Computed values

crystal & space group & theory & result \\
\hline
Cs$_{2}$AgAuS$_{2}$ & P$\bar{6}$m2 & DFT (PBEsol) & minimum optical phonon frequency ω$_{min}$ at the Γ point (imaginary modes negative) 36.60 1/cm \\
SrMg2P2O8 & P-3 & DFT (PBEsol) & minimum optical phonon frequency ω$_{min}$ at the Γ point (imaginary modes negative) 75.17 1/cm; average electronic part of the relative permittivity 2.467; long-wavelength index of refraction (isotropic average) 1.571; Δn (n$_{e}$ − n$_{o}$) 0.003 \\
Ni$_{5}$Al$_{6}$ & Immm & EAM (force field) & minimum optical phonon frequency ω$_{min}$ at the Γ point (imaginary modes negative) 115.5 1/cm \\
NbAgCu$_{4}$ & F$\bar{4}$3m & hybrid DFT (HSE06) & minimum optical phonon frequency ω$_{min}$ at the Γ point (imaginary modes negative) 92.71 1/cm \\
Nb$_{17}$O$_{47}$ & P2/m & MACE-MPA-0 (machine-learned potential) & minimum optical phonon frequency ω$_{min}$ at the Γ point (imaginary modes negative) -188.6 1/cm \\
IrAgS$_{4}$ & P2/m & PET-MAD-S 1.6 (machine-learned potential) & minimum optical phonon frequency ω$_{min}$ at the Γ point (imaginary modes negative) 78.65 1/cm \\
CaAg$_{6}$Ga$_{2}$ & P4/mmm & DFT (PBEsol) & minimum optical phonon frequency ω$_{min}$ at the Γ point (imaginary modes negative) 67.41 1/cm \\
Hf2Mo3Fe & R-3m & SevenNet-l3i5 (machine-learned potential) & minimum optical phonon frequency ω$_{min}$ at the Γ point (imaginary modes negative) 86.45 1/cm \\